crystal  symmetry  system  method  remark  result
3C-SiC  F-43m  Al on C's site, charge +1, 2 unpaired electrons, no free-carrier scattering  HSE06 (partly with r2SCAN force constants) + T-matrix and Boltzmann transport  the same calculation in r2SCAN missed its lab check on dopants that give free carriers; the defect's scattering is probably a little low; leaves out scattering by the defect's spin or reorientation; may not be converged in the phonon mesh; rough, as its electronic state depends on the k-points  lattice contribution to the thermal conductivity at 300 K with 1 × 10¹⁷ defects per cm³ 536 W/m·K; lattice thermal conductivity at 300 K for a defect concentration of 1 × 10¹⁸ cm⁻³ 503 W/m·K; 300 K lattice thermal conductivity at a defect density of 1E19 cm-3 375 W/m·K; k_ph (300 K, defect conc. 1e20 cm⁻³) 193 W/m·K
diamond cubic Si  Fd-3m, no. 227  substitutional N, neutral, 1 unpaired electron, N relaxed off the site, 1e20 defects/cm³  HSE06 (partly with r2SCAN force constants) + T-matrix and Boltzmann transport  the same calculation in r2SCAN missed its lab check; leaves out scattering by the defect's spin or reorientation; from a small supercell, whose images affect the defect strongly  lattice thermal conductivity at 300 K with defect scattering from the mass difference only 158 W/m·K; lattice thermal conductivity at 300 K with defect scattering from force-constant changes only 91.4 W/m·K
alpha-Al2O3  R-3c  Sn on Al's site, charge -1, no free-carrier scattering, averaged over directions  HSE06 (partly with r2SCAN force constants) + T-matrix and Boltzmann transport  the same calculation in r2SCAN missed its lab check on dopants that give free carriers; the defect's scattering is probably a little low; may not be converged in the phonon mesh  lattice contribution to the thermal conductivity at 300 K with 1 × 10¹⁷ defects per cm³ 37.3 W/m·K; lattice thermal conductivity at 300 K for a defect concentration of 1 × 10¹⁸ cm⁻³ 37.0 W/m·K; 300 K lattice thermal conductivity at a defect density of 1E19 cm-3 34.7 W/m·K; k_ph (300 K, defect conc. 1e20 cm⁻³) 25.3 W/m·K; phononic thermal conductivity at 300 K with 1 × 10²¹ defects per cubic centimetre 11.4 W/m·K
zinc-blende BP  F-43m  interstitial Ni, neutral  HSE06 (partly with r2SCAN force constants) + T-matrix and Boltzmann transport  the same calculation in r2SCAN missed its lab check  lattice contribution to the thermal conductivity at 300 K with 1 × 10¹⁷ defects per cm³ 531 W/m·K; lattice thermal conductivity at 300 K for a defect concentration of 1 × 10¹⁸ cm⁻³ 513 W/m·K; 300 K lattice thermal conductivity at a defect density of 1E19 cm-3 440 W/m·K; k_ph (300 K, defect conc. 1e20 cm⁻³) 240 W/m·K; phononic thermal conductivity at 300 K with 1 × 10²¹ defects per cubic centimetre 69.9 W/m·K
wurtzite AlN  -  K incorporated on the Al sublattice, charge -2, no free-carrier scattering, averaged over directions  HSE06 (partly with r2SCAN force constants) + T-matrix and Boltzmann transport  the same calculation in r2SCAN missed its lab check on dopants that give free carriers; the defect's scattering is probably a little low  lattice contribution to the thermal conductivity at 300 K with 1 × 10¹⁷ defects per cm³ 338 W/m·K; lattice thermal conductivity at 300 K for a defect concentration of 1 × 10¹⁸ cm⁻³ 324 W/m·K; 300 K lattice thermal conductivity at a defect density of 1E19 cm-3 256 W/m·K; k_ph (300 K, defect conc. 1e20 cm⁻³) 123 W/m·K; phononic thermal conductivity at 300 K with 1 × 10²¹ defects per cubic centimetre 38.7 W/m·K
zinc-blende AlAs  -  H in an interstitial position, charge -1, no free-carrier scattering  PBEsol (partly with r2SCAN force constants) + T-matrix and Boltzmann transport  the same calculation in r2SCAN missed its lab check on dopants that give free carriers; the defect's scattering is probably a little low  lattice contribution to the thermal conductivity at 300 K with 1 × 10¹⁷ defects per cm³ 70.4 W/m·K; lattice thermal conductivity at 300 K for a defect concentration of 1 × 10¹⁸ cm⁻³ 68.9 W/m·K; 300 K lattice thermal conductivity at a defect density of 1E19 cm-3 58.6 W/m·K; k_ph (300 K, defect conc. 1e20 cm⁻³) 32.1 W/m·K; phononic thermal conductivity at 300 K with 1 × 10²¹ defects per cubic centimetre 12.6 W/m·K
C  Fd-3m  interstitial Si, neutral, 2 unpaired electrons  PBEsol (partly with r2SCAN force constants) + T-matrix and Boltzmann transport  the same calculation in r2SCAN missed its lab check; leaves out scattering by the defect's spin or reorientation; from a small supercell, whose images affect the defect strongly  lattice contribution to the thermal conductivity at 300 K with 1 × 10¹⁷ defects per cm³ 2290 W/m·K; lattice thermal conductivity at 300 K for a defect concentration of 1 × 10¹⁸ cm⁻³ 2120 W/m·K; 300 K lattice thermal conductivity at a defect density of 1E19 cm-3 1420 W/m·K; k_ph (300 K, defect conc. 1e20 cm⁻³) 577 W/m·K
cubic In2O3  -  Zn in an interstitial position, charge +2, no free-carrier scattering, 1e20 defects/cm³  PBEsol (partly with r2SCAN force constants) + T-matrix and Boltzmann transport  the same calculation in r2SCAN missed its lab check on dopants that give free carriers; the defect's scattering is probably a little low  lattice thermal conductivity at 300 K with defect scattering from force-constant changes only (defect mass neglected) 9.03 W/m·K
BN  F-43m  H on N's site, charge -2, H relaxed off the site, like an interstitial beside a vacancy, no free-carrier scattering  PBEsol (partly with r2SCAN force constants) + T-matrix and Boltzmann transport  the same calculation in r2SCAN missed its lab check on dopants that give free carriers; the defect's scattering is probably a little low; from a small supercell, whose images affect the defect strongly; rough, as a distortion around the defect is nearly unstable  lattice contribution to the thermal conductivity at 300 K with 1 × 10¹⁷ defects per cm³ 866 W/m·K; lattice thermal conductivity at 300 K for a defect concentration of 1 × 10¹⁸ cm⁻³ 846 W/m·K; 300 K lattice thermal conductivity at a defect density of 1E19 cm-3 706 W/m·K; k_ph (300 K, defect conc. 1e20 cm⁻³) 349 W/m·K; phononic thermal conductivity at 300 K with 1 × 10²¹ defects per cubic centimetre 113 W/m·K
wurtzite GaN  P6_3mc, no. 186  Pt incorporated on the Ga sublattice, neutral, 3 unpaired electrons, averaged over directions  PBEsol (partly with r2SCAN force constants) + T-matrix and Boltzmann transport  the same calculation in r2SCAN missed its lab check; leaves out scattering by the defect's spin or reorientation  lattice contribution to the thermal conductivity at 300 K with 1 × 10¹⁷ defects per cm³ 222 W/m·K; lattice thermal conductivity at 300 K for a defect concentration of 1 × 10¹⁸ cm⁻³ 211 W/m·K; 300 K lattice thermal conductivity at a defect density of 1E19 cm-3 173 W/m·K; k_ph (300 K, defect conc. 1e20 cm⁻³) 89.0 W/m·K; phononic thermal conductivity at 300 K with 1 × 10²¹ defects per cubic centimetre 26.7 W/m·K
rutile GeO2  P42/mnm  Al on Ge's site, charge -1, no free-carrier scattering, 1e20 defects/cm³, averaged over directions  HSE06 (partly with r2SCAN force constants) + T-matrix and Boltzmann transport  the same calculation in r2SCAN missed its lab check on dopants that give free carriers; the defect's scattering is probably a little low  lattice thermal conductivity κ_L at 300 K for a boundary mean free path of 20 nm 14.3 W/m·K; lattice thermal conductivity κ_L at 300 K for a boundary mean free path of 100 nm 25.7 W/m·K; lattice thermal conductivity κ_L at 300 K for a boundary mean free path of 1000 nm 39.5 W/m·K
ZnInGaO4  R3m, no. 160  Sn incorporated on the In sublattice, ordered model, charge +1, no free-carrier scattering, 1e20 defects/cm³, averaged over directions  r2SCAN + T-matrix and Boltzmann transport  this method missed its lab check on dopants that give free carriers; the real, disordered material conducts heat much less well  lattice thermal conductivity at 300 K with defect scattering from the mass difference only 24.8 W/m·K
diamond-cubic Ge  Fd-3m, no. 227  C in an interstitial position, charge +1, 1 unpaired electron, no free-carrier scattering, 1e20 defects/cm³  r2SCAN + T-matrix and Boltzmann transport  this method missed its lab check on dopants that give free carriers; leaves out scattering by the defect's spin or reorientation; rough, as its electronic state depends on the k-points  lattice thermal conductivity at 300 K with defect scattering from force-constant changes only (defect mass neglected) 34.8 W/m·K
zinc-blende GaAs  -  I incorporated on the As sublattice, charge +2, no free-carrier scattering, 1e20 defects/cm³  HSE06 (partly with r2SCAN force constants) + T-matrix and Boltzmann transport  the same calculation in r2SCAN missed its lab check on dopants that give free carriers; the defect's scattering is probably a little low  lattice thermal conductivity κ_L at 300 K for a boundary mean free path of 20 nm 5.53 W/m·K; lattice thermal conductivity κ_L at 300 K for a boundary mean free path of 100 nm 10.1 W/m·K; lattice thermal conductivity κ_L at 300 K for a boundary mean free path of 1000 nm 16.6 W/m·K
zinc-blende GaSb  F-43m  Ge on Sb's site, charge -1, no free-carrier scattering, 1e20 defects/cm³  r2SCAN + T-matrix and Boltzmann transport  this method missed its lab check on dopants that give free carriers; the defect's scattering is probably a little low  lattice thermal conductivity κ_L at 300 K for a boundary mean free path of 20 nm 4.20 W/m·K; lattice thermal conductivity κ_L at 300 K for a boundary mean free path of 100 nm 9.61 W/m·K; lattice thermal conductivity κ_L at 300 K for a boundary mean free path of 1000 nm 20.1 W/m·K
monoclinic Ga2O3  -  Si incorporated on the Ga sublattice, tetrahedral Ga site, charge +1, no free-carrier scattering, 1e20 defects/cm³, averaged over directions  r2SCAN + T-matrix and Boltzmann transport  this method missed its lab check on dopants that give free carriers; the defect's scattering is probably a little low  lattice thermal conductivity at 300 K with defect scattering from force-constant changes only 16.8 W/m·K
α-BeO  -  S incorporated on the O sublattice, neutral, 1e20 defects/cm³, averaged over directions  PBEsol (partly with r2SCAN force constants) + T-matrix and Boltzmann transport  the same calculation in r2SCAN missed its lab check  lattice thermal conductivity κ_L at 300 K for a boundary mean free path of 20 nm 46.2 W/m·K; lattice thermal conductivity κ_L at 300 K for a boundary mean free path of 100 nm 104 W/m·K; lattice thermal conductivity κ_L at 300 K for a boundary mean free path of 1000 nm 173 W/m·K
beta-Si3N4  P63/m  Nb on Si's site, charge +1, no free-carrier scattering, 1e20 defects/cm³, averaged over directions  r2SCAN + T-matrix and Boltzmann transport  this method missed its lab check on dopants that give free carriers; may not be converged in the phonon mesh; this method makes the pure crystal's conductivity far too high  lattice thermal conductivity at 300 K with defect scattering from the mass difference only 102 W/m·K
zinc-blende Ge0.5Si0.5  F-43m, no. 216  Nb incorporated on the Ge sublattice, ordered model, charge +1, Nb relaxed off the site, no free-carrier scattering, 1e20 defects/cm³  HSE06 (partly with r2SCAN force constants) + T-matrix and Boltzmann transport  the same calculation in r2SCAN missed its lab check on dopants that give free carriers; from a small supercell, whose images affect the defect strongly; the real, disordered material conducts heat much less well  lattice thermal conductivity at 300 K with defect scattering from the mass difference only 117 W/m·K; lattice thermal conductivity at 300 K with defect scattering from force-constant changes only 48.8 W/m·K
B4 ZnO  -  Be incorporated on the Zn sublattice, neutral, 1e20 defects/cm³, averaged over directions  r2SCAN + T-matrix and Boltzmann transport  this method missed its lab check  lattice thermal conductivity at 300 K with defect scattering from the mass difference only 42.4 W/m·K; lattice thermal conductivity at 300 K with defect scattering from force-constant changes only 41.3 W/m·K
cubic AlP  -  vacancy on Al's site, charge -3, no free-carrier scattering  HSE06 (partly with r2SCAN force constants) + T-matrix and Boltzmann transport  the same calculation in r2SCAN missed its lab check on dopants that give free carriers; the defect's scattering is probably a little low; the change in the bonds probably reaches beyond the atoms calculated; a lower structure may have been missed; this charge state may not be the stable one  lattice contribution to the thermal conductivity at 300 K with 1 × 10¹⁷ defects per cm³ 105 W/m·K; lattice thermal conductivity at 300 K for a defect concentration of 1 × 10¹⁸ cm⁻³ 102 W/m·K; 300 K lattice thermal conductivity at a defect density of 1E19 cm-3 84.7 W/m·K; k_ph (300 K, defect conc. 1e20 cm⁻³) 42.7 W/m·K; phononic thermal conductivity at 300 K with 1 × 10²¹ defects per cubic centimetre 14.6 W/m·K
B1 MgO  -  Ti incorporated on the Mg sublattice, charge +2, no free-carrier scattering, 1e20 defects/cm³  PBEsol (partly with r2SCAN force constants) + T-matrix and Boltzmann transport  the same calculation in r2SCAN missed its lab check on dopants that give free carriers  lattice thermal conductivity at 300 K with defect scattering from the mass difference only 48.6 W/m·K
baddeleyite-type HfO2  -  Li incorporated on the Hf sublattice, charge -3, no free-carrier scattering, 1e20 defects/cm³, axes a < b < c  PBEsol (partly with r2SCAN force constants) + T-matrix and Boltzmann transport  the same calculation in r2SCAN missed its lab check on dopants that give free carriers; the defect's scattering is probably a little low; the host's anharmonic force constants fit less well than usual; rough, as an atom is too loosely held to be harmonic  lattice contribution to the thermal conductivity parallel to a at 300 K 9.18 W/m·K; κ_L along b at 300 K 10.5 W/m·K; κ_ph (⊥ ab, T = 300 K) 8.10 W/m·K
zinc-blende GaP  F-43m  interstitial F, charge -1, no free-carrier scattering  PBEsol (partly with r2SCAN force constants) + T-matrix and Boltzmann transport  the same calculation in r2SCAN missed its lab check on dopants that give free carriers; the defect's scattering is probably a little low  lattice contribution to the thermal conductivity at 300 K with 1 × 10¹⁷ defects per cm³ 96.7 W/m·K; lattice thermal conductivity at 300 K for a defect concentration of 1 × 10¹⁸ cm⁻³ 94.5 W/m·K; 300 K lattice thermal conductivity at a defect density of 1E19 cm-3 80.3 W/m·K; k_ph (300 K, defect conc. 1e20 cm⁻³) 47.4 W/m·K; phononic thermal conductivity at 300 K with 1 × 10²¹ defects per cubic centimetre 20.7 W/m·K